Calculated properties

Task: estimate the DFT (LDA) result for Sn4Sb3AsS2Te8 in Cm, no. 8 (remark: doubtful: it includes the strain energy of another functional's geometry).
Answer: enthalpy of mixing ΔH_mix from the P-3m1 end members Sn2Sb2STe4 and Sn2As2STe4 2.855 meV atom⁻¹

Task: estimate the rev-vdW-DF2 result for Sn2SbAsSTe4 in C2/m, no. 12.
Answer: enthalpy of mixing ΔH_mix from the P-3m1 end members Sn2Sb2STe4 and Sn2As2STe4 4.578 meV atom⁻¹